Calculated properties

Q: What does PBEsol give for the (110) surface of lutetium pyrogermanate (Lu2Ge2O7) (#12) (10.7 Å thick)?
A: The calculated min. direct gap is 3.492 eV.

Task: estimate the HSE06+D3 result for a sheet of YSiTe3 (P-31m) (1 layer).
Answer: calculated min. direct gap 1.847 eV and hole eff. mass (directional harmonic avg.) 0.247 m_e

Task: estimate the HSE06 result for tin zirconium selenide (Sn2Zr3Se8) (#12).
Answer: calculated min. direct gap 1.466 eV

Task: estimate the HISS result for Pb3CdSeTe3 (010) (#8) (4.4 Å thick).
Answer: calculated min. direct gap 2.498 eV

Q: What does HISS give for the (100) surface of AgZnVO4 (I-4) (7.6 Å film)?
A: The calculated min. direct gap is 4.691 eV.

Q: What does HSE06 give for GaAl4P2As3 (100) (#119) (5.9 Å thick)?
A: The calculated min. direct gap is 1.161 eV.

Task: estimate the HSE06 result for the (11-20) surface of Pb5STe4 (R-3m) (4.5 Å film).
Answer: calculated min. direct gap 1.777 eV

Q: What does HSEsol give for BiSb3S2Te4 (#6)?
A: The calculated min. direct gap is 0.600 eV.

Task: estimate the TASK result for a (11-20)-cut slab of ZnAlPS (≈13-Å-thick layer with the outermost P substituted by As, indices in the ordered crystal's lattice basis).
Answer: calculated min. direct gap 2.910 eV

Task: estimate the HISS+SOC result for PbAt2 (#186).
Answer: calculated min. direct gap 0.823 eV and hole eff. mass (directional harmonic avg.) 0.178 m_e

Q: What does r2SCAN give for TiSi3C4 (010) (#8) (7.8 Å thick)?
A: The calculated min. direct gap is 1.313 eV.

Q: What does r²SCAN+D4 give for gallium selenide (Ga2Se5) (#12)?
A: The calculated min. direct gap is 1.812 eV.